{"compound": "F6 Nb1 Zr1", "space_group": "Fm-3m", "method": "SevenNet-l3i5 (machine-learned potential)", "lowest zone-center optical phonon frequency (negative if imaginary) [1/cm]": 18.39}